DFT results

compound & symmetry & case & method & remark & result & measured \\
\hline
beta-Sn3N4 & P63/m & - & DFT (LDA) & doubtful: the gap is so narrow that the bands may be crossed or inverted & calculated smallest direct gap 0.103 eV & Sn3N4 (γ, spinel, Fd-3m): band gap 1.6 eV (direct, approximate) \\
Al$_{2}$In$_{4}$As$_{3}$Sb$_{3}$ & P3m1, trigonal & neutral Sb antisite on the In site (site 1 of 4), 36 atoms per supercell & HSEsol & doubtful: the step to a band edge, which was taken from another method's bands, may not hold here & calculated gap between filled and empty levels 0.000 eV & - \\